ilmenite cadmium metastannate [No. 148] was studied in PW91, where its theoretical VBM–CBM gap equals 1.17 eV. Experimentally, it has a band gap of 3.07 eV (ilmenite).
The (010) surface of VW [Cmmm] (6.6 Å film) was studied in LDA, where its theoretical VBM–CBM gap equals 0.00 eV.
A sheet of ScSbSTe2 [Cm] (2 layers) was studied in LDA, where its theoretical VBM–CBM gap equals 0.00 eV.
Within HSE06@PBE, a zinc-blende boron nitride(110) slab (d<sub>slab</sub> = 7.7 Å) is found to have a theoretical VBM–CBM gap of 3.93 eV. Experimentally, bulk BN (cubic, F-43m) has a band gap of 6.0 eV.
Within LDA, the (001) surface of rock-salt HfN [Fm-3m] (6.7 Å film) is found to have a theoretical VBM–CBM gap of 0.00 eV. In experiments on bulk HfN (Fm-3m), the band gap is 0 eV (a metal, no gap).
Within PBE+D3(BJ), an isolated sheet of BiSbSeTe<sub>2</sub> [No. 160] (3-layer stack) is found to have a theoretical VBM–CBM gap of 0.29 eV.
Within PBE, MnCo<sub>2</sub>Pd intermetallic [No. 99] is found to have a theoretical VBM–CBM gap of 0.00 eV.
Within PW91, the (111) surface of CaSr<sub>3</sub> intermetallic [No. 221] (d<sub>slab</sub> = 3.4 Å) is found to have a theoretical VBM–CBM gap of 0.00 eV.
Within PBE, a Zn<sub>3</sub>Si<sub>2</sub>GeN<sub>6</sub>(10-10) slab [No. 157] (d<sub>slab</sub> = 14.0 Å) is found to have a theoretical VBM–CBM gap of 0.43 eV.
The (11-20) surface of scandium indium oxide (ScInO<sub>3</sub>) [No. 161] (d<sub>slab</sub> = 5.4 Å) was studied in SCAN, where its theoretical VBM–CBM gap equals 2.66 eV.
Within PBE, LuFeNiB<sub>2</sub>C [No. 119] is found to have a theoretical VBM–CBM gap of 0.00 eV.
An isolated sheet of Fe<sub>4</sub>SeTe<sub>3</sub> [No. 38] (1L) was studied in PBE+D3(BJ), where its theoretical VBM–CBM gap equals 0.00 eV.
Within PBE+D3(BJ), an isolated sheet of tungsten molybdenum sulfide (WMo<sub>2</sub>S<sub>6</sub>) [No. 8] (1L) is found to have a theoretical VBM–CBM gap of 1.80 eV.
Within HSE06, the (100) surface of gallium aluminum arsenide (GaAl<sub>4</sub>As<sub>5</sub>) [No. 82] (d<sub>slab</sub> = 18.0 Å) is found to have a theoretical VBM–CBM gap of 1.23 eV.
Within r2SCAN+rVV10, the (11-20) surface of magnesium zinc telluride (MgZn<sub>2</sub>Te<sub>3</sub>) [No. 156] (d<sub>slab</sub> = 8.9 Å) is found to have a theoretical VBM–CBM gap of 2.53 eV.
Within HSE06, the (001) surface of In2PAs [P213] (11.1 Å film) is found to have a theoretical VBM–CBM gap of 1.09 eV.